Simulation summary

Task: estimate the PET-OMAD-S (machine-learned potential) result for tetragonal barium aluminum gallium telluride Ba₂AlGa₃Te₈ [No. 111].
Answer: shear modulus (VRH average) 13.71 GPa, Hill-averaged Young's modulus 34.39 GPa, largest normal-mode wavenumber at the simulation cell's Brillouin-zone center 313.6 cm⁻¹, ΔE_mix vs. P4/nbm BaAl₂Te₄ and P4/nbm BaGa₂Te₄ -0.271 meV per atom, Hill-averaged Poisson ratio 0.254 and polycrystalline longitudinal sound velocity 2.772 km s⁻¹

Q: What does PET-OMat-S (machine-learned potential) give for Ga2AlPAs2 [I-4m2]?
A: The shear modulus (VRH average) is 41.19 GPa, the Hill-averaged Young's modulus is 102.4 GPa, the single-crystal elastic constant C11 is 129.2 GPa, the single-crystal elastic constant C12 is 23.01 GPa, the single-crystal elastic constant C13 is 47.09 GPa and the single-crystal elastic constant C33 is 105.1 GPa.

Q: What does PET-OMAD-S (machine-learned potential) give for TiCuSiP [P4/nmm]?
A: The shear modulus (VRH average) is 82.42 GPa, the Hill-averaged Young's modulus is 206.2 GPa, the single-crystal elastic constant C11 is 254.3 GPa, the single-crystal elastic constant C12 is 114.4 GPa, the single-crystal elastic constant C13 is 83.16 GPa and the single-crystal elastic constant C33 is 191.2 GPa.

Q: What does PET-OMat-S (machine-learned potential) give for TiCoNiAl [F-43m]?
A: The shear modulus (VRH average) is 59.42 GPa, the Hill-averaged Young's modulus is 159.1 GPa, the single-crystal elastic constant C11 is 199.9 GPa, the single-crystal elastic constant C12 is 147.2 GPa, the single-crystal elastic constant C44 is 101.5 GPa and the Hill-averaged Poisson ratio is 0.339.

Q: What does rVV10 give for monoclinic Sn₂OH₂ [No. 12]?
A: The shear modulus (VRH average) is 9.91 GPa, the Hill-averaged Young's modulus is 24.70 GPa and the Hill-averaged Poisson ratio is 0.246.

Q: What does PET-MAD-S 1.6 (machine-learned potential) give for trigonal BaGaPO [No. 156]?
A: The shear modulus (VRH average) is 34.38 GPa, the Hill-averaged Young's modulus is 88.17 GPa, the single-crystal elastic constant C11 is 125.8 GPa, the single-crystal elastic constant C12 is 42.46 GPa, the single-crystal elastic constant C13 is 43.45 GPa and the single-crystal elastic constant C33 is 100.5 GPa.

Task: estimate the SevenNet-0 (machine-learned potential) result for cubic intermetallic CuGaAl [No. 216].
Answer: shear modulus (VRH average) 20.70 GPa, Hill-averaged Young's modulus 57.76 GPa, single-crystal elastic constant C11 111.6 GPa, single-crystal elastic constant C12 82.11 GPa, single-crystal elastic constant C44 26.00 GPa and Hill-averaged Poisson ratio 0.395

Task: estimate the PET-MAD-S 1.6+D3(BJ) (machine-learned potential) result for In3Ga2As2P3 [R3m].
Answer: shear modulus (VRH average) 33.18 GPa, Hill-averaged Young's modulus 85.38 GPa, single-crystal elastic constant C11 113.5 GPa, single-crystal elastic constant C12 43.31 GPa, single-crystal elastic constant C13 37.60 GPa and single-crystal elastic constant C33 136.6 GPa

Q: What does Stillinger-Weber (force field) give for rhombohedral Hg₃ZnSe₂Te₂ [No. 160]?
A: The shear modulus (VRH average) is 16.79 GPa, the Hill-averaged Young's modulus is 45.17 GPa, the single-crystal elastic constant C11 is 68.54 GPa, the single-crystal elastic constant C12 is 36.46 GPa, the single-crystal elastic constant C13 is 36.74 GPa and the single-crystal elastic constant C33 is 83.10 GPa.

Task: estimate the PET-OMAD-S (machine-learned potential) result for tetragonal tantalum tungsten silicide Ta₂WSi₂ [No. 127].
Answer: shear modulus (VRH average) 114.5 GPa, Hill-averaged Young's modulus 293.2 GPa, single-crystal elastic constant C11 382.5 GPa, single-crystal elastic constant C12 159.3 GPa, single-crystal elastic constant C13 162.5 GPa and single-crystal elastic constant C33 284.9 GPa

Q: What does PBEsol give for monoclinic magnesium lanthanum hafnium oxide MgLa₂HfO₆ [No. 12]?
A: The shear modulus (VRH average) is 73.50 GPa, the Hill-averaged Young's modulus is 188.5 GPa, the Hill-averaged Poisson ratio is 0.282, the polycrystalline longitudinal sound velocity is 5.723 km s⁻¹ and the transverse acoustic velocity vT in polycrystalline form is 3.151 km s⁻¹.

Task: estimate the PBEsol result for Ba2SrB2O6 [C2/m].
Answer: shear modulus (VRH average) 33.49 GPa, Hill-averaged Young's modulus 88.38 GPa, Hill-averaged Poisson ratio 0.320, polycrystalline longitudinal sound velocity 5.004 km s⁻¹ and transverse acoustic velocity vT in polycrystalline form 2.577 km s⁻¹

Task: estimate the PET-OMat-S (machine-learned potential) result for orthorhombic intermetallic Ca₆Cu₂AuBi₃ [No. 71].
Answer: shear modulus (VRH average) 20.19 GPa, Hill-averaged Young's modulus 51.11 GPa, largest normal-mode wavenumber at the simulation cell's Brillouin-zone center 178.9 cm⁻¹, ΔE_mix vs. Fm3̄m Ca₂AuBi and Fm3̄m Ca₂CuBi 0.721 meV per atom, Hill-averaged Poisson ratio 0.266 and polycrystalline longitudinal sound velocity 3.240 km s⁻¹

Q: What does PET-OMat-S (machine-learned potential) give for tetragonal GaAl₄P₂As₃ [No. 119]?
A: The shear modulus (VRH average) is 42.59 GPa, the Hill-averaged Young's modulus is 106.5 GPa, the single-crystal elastic constant C11 is 135.5 GPa, the single-crystal elastic constant C12 is 26.44 GPa, the single-crystal elastic constant C13 is 51.52 GPa and the single-crystal elastic constant C33 is 110.6 GPa.

Task: estimate the r2SCAN result for triclinic lanthanum gadolinium aluminum telluride LaGd₂Al₃Te₆ [No. 1].
Answer: shear modulus (VRH average) 34.84 GPa, Hill-averaged Young's modulus 85.36 GPa, largest normal-mode wavenumber at the simulation cell's Brillouin-zone center 293.0 cm⁻¹, largest local spin magnetic moment μ_spin 7.105 μB, ΔE_mix vs. Pm LaAlTe₂ and Pm GdAlTe₂ 4.077 meV per atom and Hill-averaged Poisson ratio 0.225

Q: What does PET-OMAD-S (machine-learned potential) give for rhombohedral aluminum indium nitride AlIn₅N₆ [No. 146]?
A: The shear modulus (VRH average) is 60.35 GPa, the Hill-averaged Young's modulus is 158.3 GPa, the single-crystal elastic constant C11 is 227.2 GPa, the single-crystal elastic constant C12 is 109.3 GPa, the single-crystal elastic constant C13 is 84.39 GPa and the single-crystal elastic constant C33 is 246.9 GPa.

Task: estimate the HSE06+D3(BJ) result for monoclinic AgGaP₂Se₄S₂ [No. 5].
Answer: shear modulus (VRH average) 19.96 GPa, Hill-averaged Young's modulus 50.64 GPa, largest normal-mode wavenumber at the simulation cell's Brillouin-zone center 560.6 cm⁻¹, ΔE_mix vs. C2 AgGaP₂S₆ and C2 AgGaP₂Se₆ 2.793 meV per atom and Hill-averaged Poisson ratio 0.268

Q: What does PET-MAD-S 1.6 (machine-learned potential) give for cubic intermetallic Pd₇Hg [No. 225]?
A: The shear modulus (VRH average) is 42.52 GPa, the Hill-averaged Young's modulus is 117.1 GPa, the single-crystal elastic constant C11 is 191.3 GPa, the single-crystal elastic constant C12 is 142.4 GPa, the single-crystal elastic constant C44 is 61.54 GPa and the Hill-averaged Poisson ratio is 0.377.

Task: estimate the LDA result for orthorhombic InAl₃P₂Sb₂ [No. 38].
Answer: shear modulus (VRH average) 33.64 GPa, Hill-averaged Young's modulus 86.37 GPa, largest normal-mode wavenumber at the simulation cell's Brillouin-zone center 380.8 cm⁻¹, Hill-averaged Poisson ratio 0.284, Vickers hardness HV from an empirical formula 5.080 GPa and polycrystalline longitudinal sound velocity 5.183 km s⁻¹

Q: What does HSE06 give for tetragonal zirconium silver germanide ZrAgGe₂ [No. 129]?
A: The shear modulus (VRH average) is 65.50 GPa, the Hill-averaged Young's modulus is 165.5 GPa, the single-crystal elastic constant C11 is 190.4 GPa, the single-crystal elastic constant C12 is 107.8 GPa, the single-crystal elastic constant C13 is 75.04 GPa and the single-crystal elastic constant C33 is 162.3 GPa.

Q: What does MACE-MPA-0 (machine-learned potential) give for tetragonal LiCa₂SbO [No. 123]?
A: The shear modulus (VRH average) is 44.92 GPa, the Hill-averaged Young's modulus is 106.8 GPa, the single-crystal elastic constant C11 is 110.0 GPa, the single-crystal elastic constant C12 is 33.65 GPa, the single-crystal elastic constant C13 is 34.27 GPa and the single-crystal elastic constant C33 is 91.71 GPa.

Q: What does PET-MAD-S 1.6 (machine-learned potential) give for rhombohedral intermetallic MgLaAgAu [No. 160]?
A: The shear modulus (VRH average) is 23.17 GPa, the Hill-averaged Young's modulus is 62.40 GPa, the single-crystal elastic constant C11 is 103.2 GPa, the single-crystal elastic constant C12 is 54.05 GPa, the single-crystal elastic constant C13 is 51.34 GPa and the single-crystal elastic constant C33 is 91.69 GPa.

Q: What does PBEsol give for monoclinic ordered Sn₀.₁Si₀.₃Ge₀.₆ [No. 8]?
A: The shear modulus (VRH average) is 49.08 GPa, the Hill-averaged Young's modulus is 119.6 GPa, the largest normal-mode wavenumber at the simulation cell's Brillouin-zone center is 392.2 cm⁻¹, the ΔE_mix vs. Imm2 SnGe₉ and Imm2 SnSi₉ is 14.29 meV per atom, the Hill-averaged Poisson ratio is 0.219 and the Vickers hardness HV from an empirical formula is 7.411 GPa.

Task: estimate the PBEsol result for cubic strontium hafnium oxide Sr₆HfO₈ [No. 225].
Answer: shear modulus (VRH average) 59.19 GPa, Hill-averaged Young's modulus 146.8 GPa, single-crystal elastic constant C11 179.0 GPa, single-crystal elastic constant C12 51.51 GPa and single-crystal elastic constant C44 56.35 GPa

Task: estimate the PET-OMat-S (machine-learned potential) result for orthorhombic ordered Cs₀.₂K₀.₈Cl [No. 71].
Answer: shear modulus (VRH average) 8.09 GPa, Hill-averaged Young's modulus 20.58 GPa, Hill-averaged Poisson ratio 0.271, polycrystalline longitudinal sound velocity 3.417 km s⁻¹, transverse acoustic velocity vT in polycrystalline form 1.914 km s⁻¹ and Debye characteristic temperature from elastic data 193.8 K

Q: What does MACE-MPA-0 (machine-learned potential) give for triclinic yttrium copper sulfide Y₃CuS₆ [No. 2]?
A: The shear modulus (VRH average) is 21.43 GPa, the Hill-averaged Young's modulus is 57.58 GPa, the Hill-averaged Poisson ratio is 0.343, the polycrystalline longitudinal sound velocity is 4.829 km s⁻¹, the transverse acoustic velocity vT in polycrystalline form is 2.359 km s⁻¹ and the Debye characteristic temperature from elastic data is 279.3 K.

Q: What does LDA give for galena (PbS) [No. 225]?
A: The shear modulus (VRH average) is 35.35 GPa, the Hill-averaged Young's modulus is 89.87 GPa, the single-crystal elastic constant C11 is 163.8 GPa, the single-crystal elastic constant C12 is 16.24 GPa, the single-crystal elastic constant C44 is 20.54 GPa and the Hill-averaged Poisson ratio is 0.271.
When it is measured, the shear modulus is 34.3 GPa (isotropic-solid value), the Young's modulus is 84 GPa (cubic, 293 K, polycrystal average from single-crystal data), the C11 is 124 GPa, the C12 is 29.8 GPa (cubic), the C44 is 24.8 GPa (300 K) and the Poisson's ratio is 0.27 (polycrystal).

Task: estimate the PBEsol result for orthorhombic Sc₂SSe₂ [No. 71].
Answer: shear modulus (VRH average) 36.10 GPa, Hill-averaged Young's modulus 88.66 GPa, Hill-averaged Poisson ratio 0.228, polycrystalline longitudinal sound velocity 4.957 km s⁻¹ and transverse acoustic velocity vT in polycrystalline form 2.942 km s⁻¹

Task: estimate the PET-OMAD-S (machine-learned potential) result for Cs2ZrBr6 [P-3m1].
Answer: shear modulus (VRH average) 5.82 GPa, Hill-averaged Young's modulus 14.94 GPa, single-crystal elastic constant C11 27.42 GPa, single-crystal elastic constant C12 9.14 GPa, single-crystal elastic constant C13 4.01 GPa and single-crystal elastic constant C33 18.17 GPa

Task: estimate the PET-MAD-S 1.6+D3(BJ) (machine-learned potential) result for monoclinic lithium yttrium iodide LiYI₄ [No. 12].
Answer: shear modulus (VRH average) 8.41 GPa, Hill-averaged Young's modulus 20.98 GPa and Hill-averaged Poisson ratio 0.247

Q: What does MACE-MPA-0 (machine-learned potential) give for cubic Na₃SeO₄H [No. 215]?
A: The shear modulus (VRH average) is 8.79 GPa, the Hill-averaged Young's modulus is 24.35 GPa, the single-crystal elastic constant C11 is 41.18 GPa, the single-crystal elastic constant C12 is 32.69 GPa, the single-crystal elastic constant C44 is 14.23 GPa and the Hill-averaged Poisson ratio is 0.386.

Task: estimate the PET-OMat-S (machine-learned potential) result for tetragonal intermetallic TiNb₂Pt [No. 131].
Answer: shear modulus (VRH average) 78.49 GPa, Hill-averaged Young's modulus 205.7 GPa, single-crystal elastic constant C11 324.8 GPa, single-crystal elastic constant C12 119.6 GPa, single-crystal elastic constant C13 104.5 GPa and single-crystal elastic constant C33 323.2 GPa